Computed values

1. rhombohedral Au3 Bi1 Se3 in R3c, rhombohedral: HSE06 calculated band gap 1.1 eV
2. tetragonal Cl2 H1 Li1 in P$\bar{4}$2$_1$m, tetragonal: r²SCAN+rVV10 mass density 1.84 g/cc, energy above the lowest-energy combination of other phases 45 meV/atom, cohesive energy 2.97 eV atom⁻¹
3. orthorhombic Ba1 Zn1 in Cmcm, orthorhombic: r²SCAN V/N 38 Å³ per atom
4. K2GdInSe4 in I-42m: r²SCAN+rVV10 ΔH$_f$ -1.4 eV atom⁻¹
5. hexagonal O4 Os1 Rb2 in P$\bar{6}$2m, hexagonal: HSE06 E$_g$ (HSE06) 2.48 eV
6. orthorhombic Ba7 In2 Ni1 in Imm2, orthorhombic: r²SCAN V/N 51 Å³ per atom
7. AgBaYTe3 in Cmcm: r²SCAN bulk elastic modulus 38 GPa
8. La2Au2In in P4/mbm: PBE calculated band gap 0.0 eV
9. trigonal O3 Pb1 Tl4 in P3m1, trigonal: r²SCAN, averaged at 300 K avg. m$_h$* 1.31 m_0
10. rhombohedral H1 Ho1 Mg1 O2 in R3m, rhombohedral: r²SCAN V/N 13 Å³ per atom
11. monoclinic Cu2 Ga2 S5 Zn1 in C2, monoclinic: r²SCAN total magnetic moment per atom 0.0 μB per atom
12. rhombohedral Co17 Lu2 in R$\bar{3}$m, rhombohedral: r²SCAN ΔH$_f$ -0.1 eV atom⁻¹
13. rhombohedral Co3 Mn1 O6 in R3, rhombohedral: PBE ΔH$_f$ -1.2 eV atom⁻¹
14. orthorhombic Co1 Cs1 Fe1 O4 in P222$_1$, orthorhombic: r²SCAN+U maximum local magnetic moment 3.56 μB, saturation magnetization 0.00 T, lowest energy among non-FM spin configurations, referenced to FM -566 meV per magnetic atom
15. orthorhombic Ni4 Si7 Y4 in Cmcm, orthorhombic: r²SCAN ΔH$_f$ -0.9 eV atom⁻¹
16. monoclinic KNbCl$_6$ (potassium hexachloroniobate(V)) in P2$_1$, monoclinic: r²SCAN+rVV10 total magnetic moment per atom 0.0 μB per atom